First-principles data

r²SCAN on HSE06 geometries predicts that the aluminum–vacancy pair (VSi–AlSi) in Si (charge -1, spin 1, about D3d symmetry, nucleus: Si with 4 Si at 2.34 to 2.36 Å, 2.35 Å from the atom with the most spin, mean of 12 alike) (remark: the ground state is unsure) has a net spin within the atom's Voronoi cell of 0.019 electrons.